Computed values

Calculations on the Nb(CF3)Cl3 + Cl channel of gas-phase Nb(CF3)Cl4 dissociation with B2GP-PLYP-D3(BJ)//ωB97X-D3(BJ) (remark: not checked against measurements) yield a ΔE_diss(0 K) of 3.23 eV.
Calculations on the gas-phase dissociation CoCp(py) → Co(py) + Cp (py: pyridine) with PBE0-D3(BJ)//ωB97X-D3(BJ) (remark: not checked against measurements) yield a ΔE_diss(0 K) of 3.53 eV.
Calculations on the SnCl2(NSi2H6) + Cl channel of gas-phase SnCl3(NSi2H6) dissociation with CCSD(T)//ωB97X-D3(BJ) (remark: not checked against measurements) yield a ΔE_diss(0 K) of 3.67 eV.
Calculations on the gas-phase dissociation SnCl2(OMe2) → SnCl(OMe2) + Cl with CCSD(T)//ωB97X-D3(BJ) (remark: not checked against measurements) yield a ΔE_diss(0 K) of 4.11 eV.